an antiparallel bilayer of H-WTe2 on ZrS2 in AbC BaB stacking, sites lettered from the bottom, anions in capitals, strained to a common lattice | optB86b-vdW (remark: not checked against measurements; rough, as the gap is nearly or fully closed; sensitive to the choice of valence shells) | energy relative to AbC AcA stacking: 34.39 meV per unit cell | spacing of the atomic planes bounding the van der Waals gap: 3.289 Å